DFT results

Q: What does TM give for rhombohedral TiSHCl (R3m, No. 160) (+1.6% biaxial strain in the (0001) plane)?
A: The mh* (harmonic average over directions) is 1.113 m₀.

Q: What does DFT (PBEsol) give for In3GaP4 (Amm2) (+2.25% biaxial strain in the (001) plane)?
A: The mh* (harmonic average over directions) is 0.126 m₀, the E_strain is 6.964 meV/atom and the mean biaxial stress (tension positive) is 2.043 GPa.

Q: What does DFT (PBEsol) give for HfAl2F8 (C2/m) (+2% biaxial strain in the (010) plane)?
A: The mh* (harmonic average over directions) is 1.825 m₀, the E_strain is 4.346 meV/atom and the mean biaxial stress (tension positive) is 2.862 GPa.

Q: What does rVV10 give for monoclinic ordered Bi₂S₀.₅Se₀.₅Te₂ (Cm, No. 8)?
A: The mh* (harmonic average over directions) is 0.164 m₀.

Task: estimate the DFT (PBEsol) result for LuTaSe4 (P2/c) (+1.8% shear strain between [001] and [010]).
Answer: mh* (harmonic average over directions) 0.278 m₀, E_strain 0.434 meV/atom and shearing stress (τ) 0.354 GPa

Task: estimate the DFT (PBEsol) result for BeZn2SeTe2 (P3m1).
Answer: mh* (harmonic average over directions) 0.237 m₀, G_VRH 29.44 GPa, E_Hill 75.47 GPa, C11 100.8 GPa and C12 36.47 GPa

Task: estimate the DFT (PBEsol) result for monoclinic In₂MgSe₂Te₂ (C2, No. 5) (-3.6% biaxial strain in the (001) plane).
Answer: mh* (harmonic average over directions) 0.179 m₀, E_strain 16.79 meV/atom and mean biaxial stress (tension positive) -2.415 GPa

Task: estimate the r2SCAN meta-GGA result for monoclinic C₄H₇BrINS₂ (Cc, No. 9) (remark: doubtful).
Answer: mh* (harmonic average over directions) 2.729 m₀

Q: What does r2SCAN+rVV10 give for Rb2TaNbO6 (Imm2) (on the lattice of K2TaNbO6) (remark: doubtful)?
A: The mh* (harmonic average over directions) is 1.445 m₀.

Q: What does GAM give for monoclinic ordered In₀.₄Ga₀.₆P₀.₈Sb₀.₂ (Cm, No. 8)?
A: The mh* (harmonic average over directions) is 0.186 m₀.

Q: What does r2SCAN+D3(BJ) give for orthorhombic ordered SnNBr₀.₅I₀.₅ (Pmm2, No. 25)?
A: The mh* (harmonic average over directions) is 0.480 m₀, the G_VRH is 27.11 GPa, the E_Hill is 66.66 GPa and the ν (Hill average) is 0.230.

Q: What does r2SCAN+D3(BJ) give for orthorhombic C₂F₃N (Cmc2₁, No. 36) (at 3 GPa) (remark: doubtful)?
A: The mh* (harmonic average over directions) is 6.385 m₀.

Q: What does rVV10 give for monoclinic Hg₂PdK₂Cl₈ (C2/m, No. 12)?
A: The mh* (harmonic average over directions) is 3.288 m₀, the G_VRH is 8.68 GPa, the E_Hill is 22.78 GPa, the ν (Hill average) is 0.312 and the polycrystalline longitudinal elastic wave velocity vl is 2.743 km s⁻¹.

Task: estimate the DFT (PBEsol) result for triclinic ordered Cu₂Zn₀.₅Cd₀.₅SiS₂Se₂ (P1, No. 1) (-1% uniaxial strain along [010]).
Answer: mh* (harmonic average over directions) 0.352 m₀, E_strain 0.551 meV/atom and uniaxial stress σ (positive in tension) -0.834 GPa

Q: What does TASK give for tetragonal Sr₃AsClBr₂ (P4/mmm, No. 123)?
A: The mh* (harmonic average over directions) is 0.515 m₀.

Q: What does r2SCAN-L give for tetragonal strontium plumbate (I4/mcm, No. 140) (remark: doubtful)?
A: The mh* (harmonic average over directions) is 0.635 m₀.

Q: What does r2SCAN meta-GGA give for tetragonal ordered Mg₀.₂₅Cd₀.₅Zn₀.₂₅Se (P4̄2m, No. 111)?
A: The mh* (harmonic average over directions) is 0.337 m₀, the G_VRH is 18.52 GPa, the E_Hill is 49.89 GPa, the C11 is 69.41 GPa and the C12 is 46.99 GPa.

Q: What does WC give for LaGeNbO6 (P-31c) (remark: doubtful)?
A: The mh* (harmonic average over directions) is 1.713 m₀.

Task: estimate the PBEsol+D3(BJ) result for orthorhombic HgLi₂SiSe₄ (Aem2, No. 39).
Answer: mh* (harmonic average over directions) 0.903 m₀

Q: What does r2SCAN+rVV10 give for Si3H12AlN (R3m) (remark: doubtful)?
A: The mh* (harmonic average over directions) is 2.394 m₀.

Q: What does DFT (PBEsol) give for Rb2AgP (Cmcm)?
A: The mh* (harmonic average over directions) is 1.519 m₀.

Task: estimate the SCAN result for Ga4Se3S (Cm) (+1.5% shear strain between [010] and [100]).
Answer: mh* (harmonic average over directions) 0.347 m₀

Task: estimate the DFT-LDA result for rhombohedral ordered IrSbTe₀.₂₅S₀.₇₅ (R3, No. 146).
Answer: mh* (harmonic average over directions) 0.410 m₀

Task: estimate the r2SCAN meta-GGA result for Mg2CdZn2Se5 (I-4m2) (+3.6% uniaxial strain along [100]).
Answer: mh* (harmonic average over directions) 0.430 m₀, E_strain 5.640 meV/atom and uniaxial stress σ (positive in tension) 2.005 GPa

Task: estimate the r2SCAN meta-GGA result for triclinic Ag₂SrGeS₂Se₂ (P1, No. 1) (P1 order with 56% unlike pairs).
Answer: mh* (harmonic average over directions) 0.393 m₀ and ΔE relative to the C2 configuration -0.028 meV/atom

Q: What does BEEF-vdW give for tetragonal AlGeTaO₆ (P4₂nm, No. 102) (+3% uniaxial strain along [001], other dimensions held)?
A: The mh* (harmonic average over directions) is 1.683 m₀.

Task: estimate the LAK result for Ga2Al3BAs6 (Cm) (+2.4% biaxial strain in the (010) plane, other dimensions held).
Answer: mh* (harmonic average over directions) 0.208 m₀

Q: What does r2SCAN+D3(BJ) give for orthorhombic selenium (C222₁, No. 20) (-2% uniaxial strain along [010]) (remark: doubtful: it relaxed to a cell whose proportions differ from the given one's by over 8%)?
A: The mh* (harmonic average over directions) is 0.826 m₀, the E_strain is 0.456 meV/atom and the uniaxial stress σ (positive in tension) is -0.145 GPa.
In the lab, unstrained Se (trigonal, P3121) shows a hole mass of 1.4 m_e (density-of-states).

Task: estimate the GAM result for tetragonal ordered Mg₀.₅Cd₀.₅TlF₃ (P4/mmm, No. 123) (at 3 GPa) (remark: doubtful).
Answer: mh* (harmonic average over directions) 1.236 m₀

Q: What does DFT (PBEsol) give for SnGeO4 (P21/c)?
A: The mh* (harmonic average over directions) is 1.438 m₀.

Task: estimate the r2SCAN meta-GGA result for rhombohedral NbScSrBaO₆ (R3, No. 146) (remark: doubtful).
Answer: mh* (harmonic average over directions) 2.556 m₀

Task: estimate the r2SCAN+SOC result for tetragonal MgSnPbSe₃ (I4mm, No. 107).
Answer: mh* (harmonic average over directions) 0.161 m₀